* orthorhombic TiNbAl2 (space group Pmmm, no. 47), lattice parameters set to TiWAl2 values: DFT (PBEsol) density of states within about 0.2 eV of the Fermi level 0.671 states/eV per atom, mean Fermi velocity 3.843 10⁵ m/s